| Crystal | Symmetry | Case | Functional | Remark | Result |
|---|---|---|---|---|---|
| Au3Cu | Pmmn | - | MACE-MPA-0 (machine-learned potential) | - | G_VRH 22.18 GPa; modulus of elasticity (Hill average) 63.14 GPa; relative energy E_rel (reference: Pm-3m structure) 6.92 meV atom⁻¹; Voigt-Reuss-Hill Poisson ratio ν_VRH 0.423; polycrystalline longitudinal sound velocity 3.211 km s⁻¹; S-wave velocity of the polycrystalline material 1.170 km s⁻¹ |
| CaTiAs2O8 | C2/m | - | MACE-MPA-0 (machine-learned potential) | - | G_VRH 42.39 GPa; modulus of elasticity (Hill average) 103.9 GPa; Voigt-Reuss-Hill Poisson ratio ν_VRH 0.226; polycrystalline longitudinal sound velocity 5.718 km s⁻¹; S-wave velocity of the polycrystalline material 3.404 km s⁻¹; Debye temperature Θ_D from the average sound velocity 467.4 K |
| CaTiSeO6 | P312 | on the lattice of CaGeSeO6 | r²SCAN | - | G_VRH 57.88 GPa; modulus of elasticity (Hill average) 152.8 GPa; elastic tensor component C11 294.6 GPa; elastic tensor component C12 157.3 GPa; elastic tensor component C13 78.31 GPa |
| KRuBi2O6 | R3 | - | SevenNet-l3i5 (machine-learned potential) | - | G_VRH 15.81 GPa; modulus of elasticity (Hill average) 43.93 GPa; elastic tensor component C11 92.06 GPa; elastic tensor component C12 65.98 GPa; elastic tensor component C13 54.34 GPa; elastic tensor component C33 73.88 GPa |
| Ta3FePt | Cmme | - | MACE-MPA-0 (machine-learned potential) | - | G_VRH 70.26 GPa; modulus of elasticity (Hill average) 189.6 GPa; Voigt-Reuss-Hill Poisson ratio ν_VRH 0.349; polycrystalline longitudinal sound velocity 4.332 km s⁻¹; S-wave velocity of the polycrystalline material 2.084 km s⁻¹; Debye temperature Θ_D from the average sound velocity 275.1 K |
| NbAu2 | Immm | - | PET-OMat-S (machine-learned potential) | - | G_VRH 50.39 GPa; modulus of elasticity (Hill average) 137.3 GPa; Voigt-Reuss-Hill Poisson ratio ν_VRH 0.362; polycrystalline longitudinal sound velocity 3.898 km s⁻¹; S-wave velocity of the polycrystalline material 1.812 km s⁻¹; Debye temperature Θ_D from the average sound velocity 233.7 K |
| CdHgZnTe3 | P3m1 | - | MACE-MPA-0 (machine-learned potential) | - | G_VRH 14.50 GPa; modulus of elasticity (Hill average) 38.53 GPa; elastic tensor component C11 59.81 GPa; elastic tensor component C12 27.36 GPa; elastic tensor component C13 22.87 GPa; elastic tensor component C33 71.11 GPa |
| CaLuSi2 | Amm2 | - | PET-OMat-S (machine-learned potential) | - | G_VRH 49.53 GPa; modulus of elasticity (Hill average) 121.1 GPa; Voigt-Reuss-Hill Poisson ratio ν_VRH 0.222; polycrystalline longitudinal sound velocity 5.165 km s⁻¹; S-wave velocity of the polycrystalline material 3.086 km s⁻¹; Debye temperature Θ_D from the average sound velocity 364.8 K |
| HfPt7 | Fm-3m | - | GFN1-xTB (tight binding) | - | G_VRH 14.54 GPa; modulus of elasticity (Hill average) 42.25 GPa; elastic tensor component C11 166.8 GPa; elastic tensor component C12 140.4 GPa; elastic tensor component C44 15.49 GPa; Voigt-Reuss-Hill Poisson ratio ν_VRH 0.453 |
| HfWSiGe | P2_1/m | - | PET-OMat-S (machine-learned potential) | doubtful: it relaxed to a cell whose proportions differ from the given one's by over 8% | G_VRH 62.35 GPa; modulus of elasticity (Hill average) 164.8 GPa; Voigt-Reuss-Hill Poisson ratio ν_VRH 0.321; polycrystalline longitudinal sound velocity 4.501 km s⁻¹; S-wave velocity of the polycrystalline material 2.309 km s⁻¹; Debye temperature Θ_D from the average sound velocity 302.8 K |
| AuCu2Ag | I-4m2 | - | PET-MAD-S 1.6 (machine-learned potential) | - | G_VRH 29.78 GPa; modulus of elasticity (Hill average) 82.63 GPa; elastic tensor component C11 134.7 GPa; elastic tensor component C12 120.4 GPa; elastic tensor component C13 107.3 GPa; elastic tensor component C33 162.1 GPa |
| Cr2NiIr5 | I4/mmm | - | PET-OMat-S (machine-learned potential) | - | G_VRH 169.0 GPa; modulus of elasticity (Hill average) 422.7 GPa; elastic tensor component C11 550.2 GPa; elastic tensor component C12 105.2 GPa; elastic tensor component C13 202.8 GPa; elastic tensor component C33 421.5 GPa |
| PbNi2Cl6 | P-31m | - | MACE-MPA-0 (machine-learned potential) | - | G_VRH 17.36 GPa; modulus of elasticity (Hill average) 45.59 GPa; elastic tensor component C11 67.74 GPa; elastic tensor component C12 32.34 GPa; elastic tensor component C13 27.45 GPa; elastic tensor component C33 58.02 GPa |
| YCo2P2 | I4/mmm | - | PET-OMat-S (machine-learned potential) | - | G_VRH 96.16 GPa; modulus of elasticity (Hill average) 238.1 GPa; elastic tensor component C11 279.8 GPa; elastic tensor component C12 77.62 GPa; elastic tensor component C13 102.0 GPa; elastic tensor component C33 239.9 GPa |
| BaIn2O4 | R-3m | - | HSE06+D3 | - | G_VRH 30.13 GPa; modulus of elasticity (Hill average) 82.06 GPa; elastic tensor component C11 113.3 GPa; elastic tensor component C12 74.38 GPa; elastic tensor component C13 87.75 GPa; elastic tensor component C33 212.2 GPa |
| Li2CdIn | F-43m | - | PET-OMAD-S (machine-learned potential) | - | G_VRH 21.02 GPa; modulus of elasticity (Hill average) 53.86 GPa; elastic tensor component C11 50.13 GPa; elastic tensor component C12 36.41 GPa; elastic tensor component C44 42.50 GPa; Voigt-Reuss-Hill Poisson ratio ν_VRH 0.281 |